Calculations on Ag_Zr in HfZrO4 (HZO) (space group P21) (an ordered alloy) with r²SCAN yield a nearest-neighbour Ag–O distance, charge state 0 of 2.03 Å and an Ag dopant offset from the lattice site at q = 0 of 0.26 Å.